First-principles data

formula & space group & system & functional & remark & result \\
\hline
monoclinic Hf₂NiSi₂ & C2/m, monoclinic & - & SOGGA11 & - & density of states within about 0.2 eV of the Fermi level 0.553 states/eV per atom \\
tetragonal Li₃BiS₄ & I4/mmm, tetragonal & - & vdW-DF3-opt1 & - & density of states within about 0.2 eV of the Fermi level 0.750 states/eV per atom \\
tetragonal Ni₂GeSi & P4/nmm, tetragonal & -1.5% biaxial strain in the (001) plane & r2SCAN & doubtful & density of states within about 0.2 eV of the Fermi level 0.280 states/eV per atom; energy relative to the unstrained cell 5.032 meV/atom \\
tetragonal Mn₂C & I4/mcm, tetragonal & on the lattice of Mn2B & PBEsol & - & density of states within about 0.2 eV of the Fermi level 1.187 states/eV per atom; spin polarisation near the Fermi level 31.47 %; largest spin moment on one atom 0.493 μB \\
monoclinic SnGe₄C & Cm, monoclinic & - & MS0 & - & density of states within about 0.2 eV of the Fermi level 0.090 states/eV per atom \\
tetragonal TaMoRu₃Co₃ & P4̄m2, tetragonal & +2.25% shear strain between [100] and [001] & PBEsol & - & density of states within about 0.2 eV of the Fermi level 0.934 states/eV per atom; energy relative to the unstrained cell 3.962 meV/atom; shear stress 4.376 GPa \\
orthorhombic CoFe₅ & Amm2, orthorhombic & - & HSE06 & - & density of states within about 0.2 eV of the Fermi level 0.438 states/eV per atom; spin polarisation near the Fermi level -55.19 %; largest spin moment on one atom 2.962 μB \\
rhombohedral Pt₄GeTe₅ & R3̄m, rhombohedral & -2.4% biaxial strain in the (11-20) plane & HISS & - & density of states within about 0.2 eV of the Fermi level 0.388 states/eV per atom \\